Simulation summary

| Compound | Symmetry | Theory | Result | experiment |
|---|---|---|---|---|
| rhombohedral Pt2Cu3 | R-3m | r2SCAN meta-GGA | lattice constant a 2.692 Å; lattice constant c 31.68 Å; density 14.55 g/cm³; mean distance to the nearest neighbour 2.586 Å; shortest distance from Pt to its first shell of neighbours 2.651 Å; longest distance from Pt to its first shell of neighbours 2.692 Å | - |
| monoclinic calcium molybdate | P2_1/c | DFT (PBEsol) | energy of formation -2.45 eV per atom | CaMoO4 (I41/a): formation enthalpy -1541.4 kJ/mol (single crystal, 298 K) |